First-principles data

## ordered Sc0.4In0.2Al0.4N (Immm), +1.5% strain applied along the [100] axis
r2SCAN meta-GGA results
d_max from Sc to its first coordination shell: 2.311 Å
mean ε_trans: -0.296 %

## CuFeSeTe (Pmm2), -0.8% (001) biaxial strain
rev-vdW-DF2 results
mean atomic volume: 21.3 Å^3/atom

## rock salt rubidium fluoride (Fm-3m), -3% (110) biaxial strain
PET-MAD-S 1.6 (machine-learned potential) results
lowest optical-branch frequency at the BZ center (negative for an imaginary mode): 150.0 cm⁻¹

## mercury sulfide (P63mc)
PET-OMat-S (machine-learned potential) results
bulk elastic modulus: 48 GPa
lab value: HgS (cinnabar): bulk modulus = 19.4 GPa (isothermal, powder XRD)

## α-quartz silica (P3221)
HSE06 hybrid DFT results
computed energy gap: 7.52 eV
lab value: band gap = 9.0 eV (quartz, approximate)

## Ag2PbGeTe4 (Ama2), -1.6% (001) biaxial strain
AM05 results
mean atomic volume: 30.3 Å^3/atom

## Zn2Si2C3 (R3m)
SevenNet-l3i5 (machine-learned potential) results
mean atomic volume: 11.3 Å^3/atom

## monoclinic cesium dihydrogen phosphate (P21/m), +1.12% [001]/[010] shear strain
SevenNet-0 (machine-learned potential) results
E(ε) − E(0): -1.407 meV per atom
τ: -0.158 GPa

## Ag3AuIn4N4I4 (C2), +1.2% strain applied along the [010] axis
GGA-PBE results
unit-cell edge length a: 7.754 Å
b: 13.15 Å
lattice constant c: 7.940 Å
crystal density: 6.332 g/cc
avg. NN distance r_NN: 2.336 Å
smallest first-neighbour distance of gold: 2.098 Å

## CaPbTi2O6 (P4/mmm)
RPBE results
effective mass of electrons: 0.66 m₀

## Dy2Ni6Tl3 intermetallic (R-3c)
GGA-PBE results
ΔH_f: -0.06 eV per atom

## ZrNbSi2O8 (P1)
GGA-PBE results
ΔH_f: -2.74 eV per atom

## ordered Ge0.25Sn0.75C (R3m)
GGA-PBEsol results
crystal density: 6.476 g/cc
avg. NN distance r_NN: 2.023 Å
unit-cell edge length a: 3.159 Å
lattice constant c: 42.45 Å
mean distance between the Sn site and its first-shell neighbors: 2.136 Å

## ordered Cs0.5Rb0.5Cl (P4/mmm), -1% (001) biaxial strain
GGA-PBE results
unit-cell edge length a: 4.062 Å
lattice constant c: 8.248 Å
crystal density: 3.530 g/cc
avg. NN distance r_NN: 3.511 Å
smallest first-neighbour distance of chlorine: 3.486 Å
d_max from Cl to its first coordination shell: 4.296 Å

## GeSiN2O (P21), +1.5% (100) biaxial strain
HSEsol results
remark: doubtful: it includes the strain energy of another functional's geometry
E(ε) − E(0): 10.87 meV per atom

## zinc chromium selenide ZnCr2Se4 (Fd-3m)
PET-OMat-S (machine-learned potential) results
mean atomic volume: 21.2 Å^3/atom